Simulation summary

amorphous Al2O3 with 7.2 OH per nm², reaction O-[C3H9Si]* + InMe3 → O-InMe2* + [C3H9Si]Me (InMe3 = trimethylindium) at a full inhibitor layer of (dimethylamino)trimethylsilane (bound by SiMe3(NMe2) + H* → SiC3H9* + C2H7N; 2.7 per nm²), less one molecule per cell,, 1.11 nm² cell by optB88-vdW//r2SCAN+rVV10 (remark: not checked against measurements; one patch of a glass that a learned potential made; the slab has a lower form) → apparent activation energy relative to the separated reactants 1.79 eV, surface reaction barrier starting from the adsorbed state 3.15 eV, final-state energy with products adsorbed, relative to reactants at infinite separation -0.57 eV, net reaction energy with reactants and products at infinite separation 0.17 eV
O-Mo(C₆H₆)(C₆H₆·H)*-decorated amorphous Ta₂O₅ (4.7 OH per nm²), made by O-H* + Mo(C₆H₆)₂ → O-Mo(C₆H₆)(C₆H₆·H)*, reaction Mo(C6H6)(C6H6·H)* + H2 → MoH(C6H6)(C6H6·H)* + H* (with that H on an atom that held the fragment), in-plane cell area 1.27 nm² by r2SCAN+rVV10 (remark: not checked against measurements; a lower path may exist; one patch of a glass that a learned potential made; the slab has a lower form) → surface reaction barrier starting from the adsorbed state 1.22 eV, apparent activation energy relative to the separated reactants 1.15 eV
0.50 ML O/Mo(110) in the (2×1) phase (3-fold hollow sites), reaction Ru(EtCp)2 → C14H17Ru* + H* (by C-H scission, on the surface's metal atoms; Ru(EtCp)2 = bis(ethylcyclopentadienyl)ruthenium), in-plane cell area 1.12 nm² by rev-vdW-DF2//r2SCAN+rVV10 (remark: r2SCAN+rVV10 missed its lab check on barriers) → surface reaction barrier starting from the adsorbed state 0.70 eV, apparent activation energy relative to the separated reactants -0.23 eV
hydroxylated wurtzite ZnO(0001), with 5.6 bridging OH per nm², reaction HfCl4 → HfCl3* + Cl* at a full inhibitor layer of butanethiol (bound by BuSH + OH* → C4H9S* + H2O; 5.5 per nm²), 1.44 nm² cell, gas at 10 Pa by transition-state theory on rev-vdW-DF2//r2SCAN+rVV10 (remark: not checked against measurements; a higher saddle may lie on the way; an unconfirmed saddle; other bonds change too; the polar slab has an unscreened field; with estimated vibrations) → log10(k/s⁻¹) from the adsorbed state at 250 °C -13.4
clean Ru(0001), tricarbonyl(trimethylenemethane)ruthenium adsorbed on a full inhibitor layer of phenol (bound by phenol → C6H5O* + ½ H2; 2.5 per nm²), in-plane cell area 1.57 nm² by transition-state theory on rev-vdW-DF2//r2SCAN+rVV10 (remark: not checked against measurements; with estimated vibrations) → 150 °C rate constant for desorption as the intact molecule, as log10(k/s⁻¹) 12.8
TiN(111) whose next N layer is entirely O, with one O in three carrying H, and with the surface product of O-H* + WF₆ → O-WF₅* + HF, reaction WF5* + H2 → WHF4* + HF, in-plane cell area 0.93 nm² by r2SCAN+rVV10 → Bader net atomic charge of the reacting W at the saddle point 2.93 e, Bader net atomic charge of the reacting F at the saddle point -0.66 e
Ge(100)-(2×1):H with one H per dimer atom, reaction aniline → NHPh* + H* (by N-H scission), in-plane cell area 1.28 nm² by HSE06-D3(BJ)//r2SCAN+rVV10 (remark: r2SCAN+rVV10 missed its lab check on barriers) → surface reaction barrier starting from the adsorbed state 1.12 eV, apparent activation energy relative to the separated reactants 0.62 eV
amorphous SiO₂ with 4.1 OH per 100 Å² of surface, reaction [C2H3O2]* + CoCp(CO)2 → [C2H3O2]Co(C5H5)(CO)* + CO (CoCp(CO)2 = dicarbonyl(cyclopentadienyl)cobalt) at a full inhibitor layer of acetic acid (bound by AcOH + OH* → C2H3O2* + H2O; 3.4 per nm²), less one molecule per cell,, in-plane cell area 1.45 nm² by rev-vdW-DF2//r2SCAN+rVV10 (remark: not checked against measurements; a structure isn't fully relaxed; one patch of a glass that a learned potential made; the slab has a lower form) → net reaction energy with reactants and products at infinite separation 1.23 eV
clean Rh(111), reaction Hf(NMe2)4 → Hf(NMe2)3* + NMe2* (Hf(NMe2)4 = tetrakis(dimethylamido)hafnium), in-plane cell area 0.99 nm² by r2SCAN+rVV10 (remark: not checked against measurements; r2SCAN+rVV10's magnetism here may be an artefact) → final-state energy with products adsorbed, relative to reactants at infinite separation -3.33 eV
Cu2O(100) with 5.6 bridging OH per nm² (a model of copper's native oxide), carrying the product of O-H* + Mo(NMe2)4 → O-Mo(NMe2)3* + HNMe2, reaction Mo(NMe2)3* + H2 → MoH(NMe2)2* + HNMe2, 1.43 nm² surface unit cell, gas-phase pressure of 10 Pa by transition-state theory on HSE06-D3(BJ)//r2SCAN+rVV10 (remark: not checked against measurements; its electronic state is in doubt) → k_B T² d ln k/dT for the reaction from the adsorbed state at 250 °C 1.12 eV, log10(k/s⁻¹) from the adsorbed state at 250 °C -0.7, log10 of the backward rate constant (s⁻¹) at 250 °C 3.5, decadic logarithm of the reaction probability per incident molecule at 250 °C -14.2
clean Cu(111), reaction Ru(tmm)(CO)3 → Ru(CO)3* + tmm* (Ru(tmm)(CO)3 = tricarbonyl(trimethylenemethane)ruthenium), 0.88 nm² surface unit cell, gas-phase pressure of 10 Pa by transition-state theory on optB88-vdW//r2SCAN+rVV10 (remark: r2SCAN+rVV10 missed its lab check on sticking probabilities; a lower, reacted state exists; crowded by its periodic images; the product can fall back, so it assumes a further step that takes 1 s; the saddle covers only part of the step; the saddle may be that of another motion; with estimated vibrations) → log₁₀ of the net reaction rate per surface site (s⁻¹) at 150 °C, side reactions ignored -2.1, log₁₀ of the net reaction rate per surface site (s⁻¹) at 250 °C, side reactions ignored -4.2, log₁₀ of the net reaction rate per surface site (s⁻¹) at 350 °C, side reactions ignored -5.7, log₁₀ of the net reaction rate per surface site (s⁻¹) at 450 °C, side reactions ignored -6.6
Pt(111) (clean) vs. a-SiO₂ (4.1 OH nm⁻²), initial uptake of (1,3-cyclohexadiene)(p-cymene)ruthenium with no inhibitor, under 10 Pa of precursor by transition-state theory on r2SCAN+rVV10 (no better than guessing on published processes) (remark: this method missed its lab check on sticking probabilities; first steps on ideal surfaces, not a film's selectivity; one patch of a glass that a learned potential made; the limits are for a further step that takes 1 s or no time; the slab has a lower form; this approach missed its lab check on selectivity; uptake on Pt(111) may be too high; uptake on SiO2 may be too low) → log10 uptake-rate ratio, Pt(111) over SiO₂, at 150 °C (lower bound) 1.3, log10 uptake-rate ratio, Pt(111) over SiO₂, at 250 °C (lower bound) 2.3, log10 uptake-rate ratio, Pt(111) over SiO₂, at 350 °C (lower bound) 3.1, upper bound on log10 of the uptake-rate ratio, Pt(111) to SiO₂, at 150 °C 7.1, upper bound on log10 of the uptake-rate ratio, Pt(111) to SiO₂, at 250 °C 9.6, upper bound on log10 of the uptake-rate ratio, Pt(111) to SiO₂, at 350 °C 11.3
clean W(110), tetraisopropoxohafnium adsorbed on a full inhibitor layer of aniline (bound by aniline → C6H6N* + ½ H2; 2.7 per nm²), less one molecule per cell,, 1.48 nm² surface unit cell, gas-phase pressure of 10 Pa by transition-state theory on rev-vdW-DF2//r2SCAN+rVV10 (remark: not checked against measurements; with estimated vibrations) → log10 of the equilibrium fractional coverage of the molecular (non-dissociated) precursor state at 250 °C, ignoring its reactions -8.6
HfO₂ (amorphous, 6.7 surface F per nm²), reaction MoO2Cl2 → MoO2Cl* + Cl* at a full inhibitor layer of butanethiol (bound by BuSH + F* → C4H9S* + HF; 4.2 per nm²), 1.19 nm² surface unit cell, gas-phase pressure of 10 Pa by transition-state theory on r2SCAN+rVV10 (remark: not checked against measurements; from a constrained structure, not a true saddle; one patch of a glass that a learned potential made; other bonds change too; the product can fall back, so it assumes a further step that takes 1 s; the slab has a lower form; with estimated vibrations) → log₁₀ of the net reaction rate per surface site (s⁻¹) at 250 °C, side reactions ignored -11.4, log₁₀ of the net reaction rate per surface site (s⁻¹) at 400 °C, side reactions ignored -11.8, log₁₀ of the net reaction rate per surface site (s⁻¹) at 550 °C, side reactions ignored -12.0
amorphous Si₃N₄ with 4.3×10¹⁴ cm⁻² NH₂ and 4.3×10¹⁴ cm⁻² NH, reaction N-[C6H12BO2]* + HfCl4 → N-HfCl3* + [C6H12BO2]Cl at a full inhibitor layer of pinacolborane (bound by HBpin + H* → BC6H12O2* + H2; 1.7 per nm²), less one molecule per cell,, 1.16 nm² surface unit cell, gas-phase pressure of 10 Pa by transition-state theory on rev-vdW-DF2//r2SCAN+rVV10 (remark: not checked against measurements; its edge-sharing tetrahedra may be unusually reactive; one patch of a glass that a learned potential made; the slab has a lower form; with estimated vibrations) → log10(k/s⁻¹) from the adsorbed state at 250 °C -9.7
a-Si₂N₂O with NH₂, OH and NH surface densities of 1.7, 3.4 and 3.4 nm⁻², reaction N-H* + Hf(OtBu)4 → N-Hf(OtBu)3* + tBuOH (Hf(OtBu)4 = tetrakis(tert-butoxo)hafnium), 1.18 nm² surface unit cell, gas-phase pressure of 10 Pa by transition-state theory on HSE06-D3(BJ)//r2SCAN+rVV10 (remark: r2SCAN+rVV10 missed its lab check on sticking probabilities; a lower, reacted state exists; crowded by its periodic images; its edge-sharing tetrahedra may be unusually reactive; one patch of a glass that a learned potential made; the slab has a lower form; with estimated vibrations) → log10(k/s⁻¹) from the adsorbed state at 250 °C 6.9